HISS gives interstitial hydrogen in amorphous Ga₂O₃ (sample #2, 180 atoms) (remark: a learned potential made the glass; the activation energy is too high, to judge by measurements) a long-range migration barrier from the deepest site (charge +1) of 1.26 eV. HSE06 hybrid DFT predicts that V_O defect in amorphous In-Ga-Zn oxide, In/Ga/Zn = 1/3/6 (mean of the samples) (remark: a learned potential made the glass; not checked against measurements) has a long-range migration barrier from the deepest site (charge +2) of 1.53 eV. r2SCAN meta-GGA predicts that interstitial hydrogen in amorphous InGaZnO₄ (sample #2, 168 atoms) (remark: a learned potential made the glass; the activation energy is too high, to judge by measurements) has a long-range migration barrier from the deepest site (charge +1) of 1.17 eV. HISS predicts that oxygen vacancy in amorphous gallium–zinc oxide (Ga:Zn atomic ratio 1:1) (sample #7, 162 atoms) (remark: a learned potential made the glass; not checked against measurements) has a long-range migration barrier from the deepest site (charge +2) of 2.05 eV. HSE06 (relaxed in HSE06) gives H interstitial in 10:1:1 (In:Ga:Zn) amorphous In-Ga-Zn oxide (sample #3, 177 atoms) (remark: a learned potential made the glass; the activation energy is too high, to judge by measurements) a long-range migration barrier from the deepest site (charge +1) of 1.29 eV. HSE06 hybrid DFT predicts that an O vacancy in amorphous In-Ga-Zn oxide (In:Ga:Zn = 5:1:3) (168-atom sample no. 1) (remark: a learned potential made the glass; not checked against measurements; a lower path may be missing) has a long-range migration barrier from the deepest site (charge +2) of 1.23 eV. r2SCAN meta-GGA gives V_O defect in amorphous In-Ga-Zn oxide, In/Ga/Zn = 2/3/1 (sample #3, 174 atoms) (remark: a learned potential made the glass; not checked against measurements) a long-range migration barrier from the deepest site (charge +2) of 1.48 eV. HISS gives interstitial H in amorphous In-Zn oxide (In:Zn = 2:1) (mean over samples) (remark: a learned potential made the glass; the activation energy is too high, to judge by measurements) a long-range migration barrier from the deepest site (charge +1) of 1.47 eV. HSE06 hybrid DFT gives interstitial H in amorphous In-Ga oxide (In:Ga = 3:1) (180-atom sample no. 6) (remark: a learned potential made the glass; the activation energy is too high, to judge by measurements) a long-range migration barrier from the deepest site (charge +1) of 1.06 eV. HSE06 hybrid DFT gives H interstitial in 1:3:2 (In:Ga:Zn) amorphous In-Ga-Zn oxide (mean of the samples) (remark: a learned potential made the glass; the activation energy is too high, to judge by measurements) a long-range migration barrier from the deepest site (charge +1) of 1.38 eV. r2SCAN meta-GGA predicts that H interstitial in 1:2:1 (In:Ga:Zn) amorphous In-Ga-Zn oxide (sample #5, 171 atoms) (remark: a learned potential made the glass; the activation energy is too high, to judge by measurements) has a long-range migration barrier from the deepest site (charge +1) of 1.12 eV. HSE06 (relaxed in HSE06) predicts that interstitial H in amorphous In-Zn oxide (In:Zn = 1:3) (153-atom sample no. 5) (remark: a learned potential made the glass; the activation energy is too high, to judge by measurements; the highest saddle's energy is only estimated) has a long-range migration barrier from the deepest site (charge +1) of 1.44 eV. HSE06 (relaxed in HSE06) predicts that V_O defect in amorphous In-Ga-Zn oxide, In/Ga/Zn = 1/1/4 (sample #6, 156 atoms) (remark: a learned potential made the glass; not checked against measurements; corrected for the glass's own relaxation) has a long-range migration barrier from the deepest site (charge +2) of 1.77 eV. r2SCAN meta-GGA predicts that an O vacancy in amorphous Ga-Zn oxide (Ga:Zn = 5:1) (174-atom sample no. 4) (remark: a learned potential made the glass; not checked against measurements) has a long-range migration barrier from the deepest site (charge +2) of 1.43 eV. DD-PBE0 gives H interstitial in 4:1:1 (In:Ga:Zn) amorphous In-Ga-Zn oxide (sample #2, 174 atoms) (remark: a learned potential made the glass; the activation energy is too high, to judge by measurements) a long-range migration barrier from the deepest site (charge +1) of 1.27 eV. HSE06 hybrid DFT gives V_O defect in amorphous In-Ga-Zn oxide, In/Ga/Zn = 5/1/6 (sample #2, 162 atoms) (remark: a learned potential made the glass; not checked against measurements; corrected for the glass's own relaxation) a long-range migration barrier from the deepest site (charge +2) of 1.58 eV. r2SCAN meta-GGA gives interstitial H in amorphous In-Ga-Zn oxide (In:Ga:Zn = 2:1:1) (171-atom sample no. 4) (remark: a learned potential made the glass; the activation energy is too high, to judge by measurements) a long-range migration barrier from the deepest site (charge +1) of 1.12 eV. HSE06 (relaxed in HSE06) gives interstitial H in amorphous In-Zn oxide (In:Zn = 1:1) (mean over samples) (remark: a learned potential made the glass; the activation energy is too high, to judge by measurements) a long-range migration barrier from the deepest site (charge +1) of 1.25 eV. HSE06 (relaxed in HSE06) predicts that H interstitial in 1:1:2 (In:Ga:Zn) amorphous In-Ga-Zn oxide (sample #6, 162 atoms) (remark: a learned potential made the glass; the activation energy is too high, to judge by measurements) has a long-range migration barrier from the deepest site (charge +1) of 1.32 eV. DD-PBE0 gives interstitial hydrogen in amorphous indium zinc oxide (In:Zn = 1:5) (sample #4, 150 atoms) (remark: a learned potential made the glass; the activation energy is too high, to judge by measurements) a long-range migration barrier from the deepest site (charge +1) of 1.13 eV. r2SCAN meta-GGA gives an O vacancy in amorphous In-Zn oxide (In:Zn = 1:2) (156-atom sample no. 5) (remark: a learned potential made the glass; not checked against measurements) a long-range migration barrier from the deepest site (charge +2) of 1.03 eV. HSE06 hybrid DFT predicts that V_O defect in amorphous In-Ga-Zn oxide, In/Ga/Zn = 4/2/3 (sample #6, 168 atoms) (remark: a learned potential made the glass; not checked against measurements; corrected for the glass's own relaxation) has a long-range migration barrier from the deepest site (charge +2) of 1.26 eV. HSE06 hybrid DFT gives V_O defect in amorphous In-Ga-Zn oxide, In/Ga/Zn = 2/1/3 (sample #3, 162 atoms) (remark: a learned potential made the glass; not checked against measurements; a lower path may be missing) a long-range migration barrier from the deepest site (charge +2) of 1.42 eV. DD-PBE0 predicts that oxygen vacancy in amorphous gallium–zinc oxide (Ga:Zn atomic ratio 1:2) (sample #3, 156 atoms) (remark: a learned potential made the glass; not checked against measurements; corrected for the glass's own relaxation) has a long-range migration barrier from the deepest site (charge +2) of 1.30 eV.